Compound & System & Method & ZPVE [eV] & Minimum harmonic frequency ω$_{min}$ [1/cm] & Highest harmonic frequency [1/cm] \\
\hline
gaseous CrOF3 & name: trifluorooxochromium & ωB97X-D3(BJ) & 0.286 & 91 & 1192 \\